First-principles data

r²SCAN+rVV10 predicts that Pb3HgTe4 (R3m) (on the lattice of Cd3HgTe4) (remark: doubtful) has an average DOS within approximately ±0.2 eV of the Fermi level of 0.255 states/eV per atom.
N12-SX gives ordered Ta0.5Nb0.5 (Cmmm) an average DOS within approximately ±0.2 eV of the Fermi level of 1.068 states/eV per atom and an average Fermi velocity of 6.805 10⁵ m/s.
DFT-HSE06 gives NbPdGe (I4/mmm) an average DOS within approximately ±0.2 eV of the Fermi level of 0.387 states/eV per atom.
DFT-r2SCAN predicts that SrRh3Sn2 (P6mm) (remark: doubtful) has an average DOS within approximately ±0.2 eV of the Fermi level of 0.393 states/eV per atom.
DFT-r2SCAN gives Nb3Ta2Mo2 (R-3m) an average DOS within approximately ±0.2 eV of the Fermi level of 0.941 states/eV per atom.
r²SCAN-L predicts that KTiF2Cl2 (P4/mmm) has an average DOS within approximately ±0.2 eV of the Fermi level of 0.405 states/eV per atom, a spin polarization near the Fermi level of 100 % and a maximum local spin moment of 0.900 μB.
DFT (LDA) gives TaW3Ag2 (Cmmm) an average DOS within approximately ±0.2 eV of the Fermi level of 0.641 states/eV per atom.
DFT-HSE06 gives In2AlNAs2 (P3m1) an average DOS within approximately ±0.2 eV of the Fermi level of 0.077 states/eV per atom, a G_Hill of 34.26 GPa, an aggregate Young's modulus Y (VRH) of 89.70 GPa, a C11 of 124.8 GPa, a C12 of 56.01 GPa and a C13 of 46.29 GPa.
HISS predicts that NbAl2 (Pmmn) has an average DOS within approximately ±0.2 eV of the Fermi level of 0.404 states/eV per atom.
DFT-r2SCAN gives BaMgZnGa2 (I-4m2) (+1% uniaxial strain along [110]) an average DOS within approximately ±0.2 eV of the Fermi level of 0.417 states/eV per atom, an E_strained − E_unstrained of 0.539 meV/atom and a σ (uniaxial, tension positive) of 0.688 GPa.
DFT-PBEsol gives Zn7Sn3 (C2/m) an average DOS within approximately ±0.2 eV of the Fermi level of 0.339 states/eV per atom.
optB86b-vdW gives LaZrN2 (R-3m) an average DOS within approximately ±0.2 eV of the Fermi level of 0.271 states/eV per atom and an average Fermi velocity of 7.253 10⁵ m/s.
DFT-PBEsol gives CuAl2-type AgIn2 an average DOS within approximately ±0.2 eV of the Fermi level of 0.399 states/eV per atom, a Drude ħω_p (rms average over x, y and z) of 8.056 eV, an in-plane Drude plasma frequency of 8.164 eV, a Drude plasma energy ħω_p along the c axis of 7.836 eV, a directionally averaged resistivity–mean free path product of 9.567 10⁻¹⁶ Ω m² and an ab-plane ρ × λ of 9.412 10⁻¹⁶ Ω m².
DFT-HSE06 predicts that AuPbSb (F-43m) has an average DOS within approximately ±0.2 eV of the Fermi level of 0.192 states/eV per atom and an average Fermi velocity of 7.707 10⁵ m/s.
DFT-PBEsol predicts that PtSbTe (Pmn21) has an average DOS within approximately ±0.2 eV of the Fermi level of 0.519 states/eV per atom, a G_Hill of 28.84 GPa, an aggregate Young's modulus Y (VRH) of 79.26 GPa, a Drude ħω_p (rms average over x, y and z) of 4.453 eV, a directionally averaged resistivity–mean free path product of 15.71 10⁻¹⁶ Ω m² and an isotropic Poisson ratio (VRH) of 0.374.
rVV10 gives VWSe2Te2 (P-6m2) an average DOS within approximately ±0.2 eV of the Fermi level of 0.261 states/eV per atom, a spin polarization near the Fermi level of -4.37 % and a maximum local spin moment of 0.928 μB.
MS-B86bl gives MgHf2C (R3m) an average DOS within approximately ±0.2 eV of the Fermi level of 0.581 states/eV per atom, an average Fermi velocity of 3.427 10⁵ m/s and a relative energy E_rel (reference: P63/mmc structure) of 6.41 meV/atom.
DFT-HSE06 predicts that YCu5Te (P4/mmm) (on the lattice of YPd5Te) has an average DOS within approximately ±0.2 eV of the Fermi level of 0.392 states/eV per atom.
DFT-HSE06 predicts that InGa3N3As (P3m1) has an average DOS within approximately ±0.2 eV of the Fermi level of 0.050 states/eV per atom.
WC gives Ti2Cr (Cmcm) (+2.4% uniaxial strain along [010]) an average DOS within approximately ±0.2 eV of the Fermi level of 1.539 states/eV per atom.
DFT-HSE06 gives EuCuGe3 (I4mm) an average DOS within approximately ±0.2 eV of the Fermi level of 0.198 states/eV per atom, a spin polarization near the Fermi level of 12.31 % and a maximum local spin moment of 6.972 μB.
r²SCAN+rVV10 predicts that Hf3SiC (Cmcm) has an average DOS within approximately ±0.2 eV of the Fermi level of 0.467 states/eV per atom.
DFT-r2SCAN predicts that Mn2N (P63/mmc) (at 6 GPa) has an average DOS within approximately ±0.2 eV of the Fermi level of 0.803 states/eV per atom.
r²SCAN+SOC predicts that In2Al3AsBi4 (R3m) (on the lattice of In2Al3AsSb4) has an average DOS within approximately ±0.2 eV of the Fermi level of 0.065 states/eV per atom.
DFT-PBEsol gives AgCu2Pt (P-6m2) an average DOS within approximately ±0.2 eV of the Fermi level of 0.348 states/eV per atom, an average Fermi velocity of 8.711 10⁵ m/s, a G_Hill of 62.94 GPa, an aggregate Young's modulus Y (VRH) of 168.7 GPa, a C11 of 293.9 GPa and a C12 of 143.8 GPa.
DFT-r2SCAN gives CrGe (P213) (+1% biaxial strain in the (001) plane) an average DOS within approximately ±0.2 eV of the Fermi level of 0.508 states/eV per atom, a spin polarization near the Fermi level of -49.85 %, a maximum local spin moment of 2.073 μB, an E_strained − E_unstrained of 2.378 meV/atom and a mean biaxial stress (tension positive) of 2.818 GPa.
DFT-PBEsol predicts that TiTaP (Pmmn) has an average DOS within approximately ±0.2 eV of the Fermi level of 0.543 states/eV per atom, a G_Hill of 84.71 GPa, an aggregate Young's modulus Y (VRH) of 220.5 GPa, a Drude ħω_p (rms average over x, y and z) of 3.458 eV, a directionally averaged resistivity–mean free path product of 16.14 10⁻¹⁶ Ω m² and an isotropic Poisson ratio (VRH) of 0.302.
DFT (LDA) gives CoAl2 (Fm-3m) an average DOS within approximately ±0.2 eV of the Fermi level of 0.604 states/eV per atom, an average Fermi velocity of 5.800 10⁵ m/s, a G_Hill of 54.93 GPa, an aggregate Young's modulus Y (VRH) of 144.5 GPa, a C11 of 213.8 GPa and a C12 of 89.17 GPa.
r²SCAN+SOC gives SnNbS3Se (P3m1) an average DOS within approximately ±0.2 eV of the Fermi level of 0.402 states/eV per atom.
HSE06+D3(BJ) predicts that ordered PtS1.5Te0.5 (P3m1) (+3% biaxial strain in the (0001) plane, other dimensions held) (remark: doubtful: it relaxed to a cell whose proportions differ from the given one's by over 8%) has an average DOS within approximately ±0.2 eV of the Fermi level of 0.122 states/eV per atom, an E_strained − E_unstrained of 29.43 meV/atom and a mean biaxial stress (tension positive) of 8.128 GPa.
MS1 gives MgCuAl (P-62m) an average DOS within approximately ±0.2 eV of the Fermi level of 0.357 states/eV per atom.
DFT-r2SCAN predicts that HfW3 (P4/mmm) has an average DOS within approximately ±0.2 eV of the Fermi level of 0.803 states/eV per atom, an average Fermi velocity of 5.827 10⁵ m/s, a Drude ħω_p (rms average over x, y and z) of 7.402 eV, an in-plane Drude plasma frequency of 7.476 eV, a Drude plasma energy ħω_p along the c axis of 7.252 eV and a directionally averaged resistivity–mean free path product of 6.609 10⁻¹⁶ Ω m².